With r²SCAN-D4/SMD//B3LYP-D4, we obtain for the rupture of the Si–Si bond in SiH2(SiH3)-SiH3 (a cluster representing silicon) on acid hydrolysis with H3O⁺ in aqueous medium (direct reaction in 1 M etchant without forming an adduct, 3 extra explicit solvent waters) (remark: this method missed its lab check; probably too high, as the hydronium must stay beside the bond) a Gibbs energy of the reactant complex relative to the separated reactants (25 °C) of 36.3 kJ/mol, a Gibbs energy of the transition state relative to the separated reactants (Si-O forms, Si-Si breaks and 2 H transfers, 25 °C) of 168.4 kJ/mol and a Gibbs energy of the product complex relative to the separated reactants (25 °C) of -12.6 kJ/mol.

With r2SCAN meta-GGA, we obtain for interstitially incorporated Cu in amorphous Sc2O3 (q = +1, ensemble mean over amorphous models, lowest-energy site in each) (remark: a learned potential made the glass) a Bader charge of Cu of 0.60 e and a net spin moment of 0 μB.

With r²SCAN+rVV10, we obtain for ZrO2:Yb (Pca2₁, 12.5% cation-site substitution, 3.12% of O sites vacant for charge balance) (fully relaxed Zr28Yb4O62 supercell, one special quasi-random structure) a density of 6.402 g/cm³ and an effective polar phonon frequency of 259 cm-1.

With r²SCAN+rVV10, we obtain for originally adsorbate-free Ge(100) with buckled dimer rows in p(2×2) order, with 4.7 HCl nm⁻² added by adsorption (1.28 nm^2 surface supercell) (remark: a rebuilt layer, which a real surface needn't reach) a mean Bader charge before the modification (surface Ge bonded to 1 Cl of the added atoms) of 0.08 e, a mean Bader charge after the modification (surface Ge bonded to 1 Cl of the added atoms) of 0.49 e, a mean length of the intact back bonds to Ge before the modification (surface Ge bonded to 1 Cl of the added atoms) of 2.509 Å and a mean length of the intact back bonds to Ge after the modification (surface Ge bonded to 1 Cl of the added atoms) of 2.471 Å.

Calculations on a Zn atom (bonded to 4 O at 1.89 to 2.00 Å) in amorphous In-Ga-Zn-O (In:Ga:Zn = 5:1:3) (melt-quench model no. 2, without defects) with r2SCAN meta-GGA (remark: such values missed their lab check; a learned potential made the glass) yield a quadrupole coupling C_Q of ⁶⁷Zn of 21.0 MHz and a field-gradient asymmetry η of 0.26.

With HSE06-D3(BJ)//r²SCAN+rVV10, we obtain for the reaction Zn* + NMe3(g) → Zn(NMe3)* at a top Zn atom (originally bonded to 4 F and 1 O) on surface-fluorinated wurtzite ZnO(10-10), θ(F) = 11.9 nm⁻² (1.34 nm^2 surface supercell) (remark: not checked against measurements; a state may be metastable; the surface is metastable, as it has a lower form) a reaction energy of the ligand's uptake of -1.09 eV.

Calculations on the gas-phase ion-pair formation e⁻ + SnMeF → SnMe⁺ + F⁻ + e⁻ with PBE0-D3(BJ)//ωB97X-D3(BJ) (remark: not checked against measurements) yield a thermochemical threshold energy at 0 K of 8.51 eV.

With ωB97M-V//ωB97X-D3(BJ), we obtain for the loss of SiH3 from Ga(SiH3)3 to give Ga(SiH3)2 in the gas phase (remark: not checked against measurements) a bond dissociation energy at 0 K of 2.83 eV.

Calculations on monoclinic hafnium oxide (HfO2) [P2_1/c] (monoclinic baddeleyite phase, a < b < c, β = 100°, sheared on the (101) plane in the [010] direction, other stresses relaxed to zero) with r2SCAN meta-GGA (remark: not checked against measurements) yield an engineering shear strain at the peak stress of 16.5 %.

With r²SCAN+rVV10//rev-vdW-DF2, we obtain for CH3NCH* → CH3NC* + H* on Co/Si-terminated CoSi(100) (remark: the same calculation in rev-vdW-DF2 missed its lab check; the slab's lower magnetic state isn't used) an activation barrier from the adsorbed reactant of 0.99 eV.

With r²SCAN with semicore states, we obtain for an O atom (bonded to 2 In and 1 Ga at 1.88 to 2.20 Å) in amorphous In-Ga-Zn oxide (In:Ga:Zn = 2:1:1) (defect-free, quenched sample 1) (remark: such values missed their lab check; a learned potential made the glass) a quadrupole coupling C_Q of ¹⁷O of 5.17 MHz.

Calculations on the reaction O-GaMe2* + H2O → O-GaMe(OH)* + CH4 (co-reactant's ligand exchange; following O-H* + GaMe3 → O-GaMe2* + CH4; the grafted Ga is bonded to one O and one OH of the surface) on hydroxylated rutile SnO2(110) with 4.7 terminal and 4.7 bridging OH groups per nm² (periodic surface cell, 1.29 nm²) with rev-vdW-DF2//r²SCAN+rVV10 (remark: not checked against measurements; sensitive to the slab's thickness) yield an adsorption energy before reaction (negative if bound) of -0.75 eV, a reaction energy (from the separated reactants to the separated products) of -1.29 eV, a reaction energy (from the separated reactants to the adsorbed products, before desorption) of -1.45 eV and a desorption energy of the gaseous product of 0.16 eV.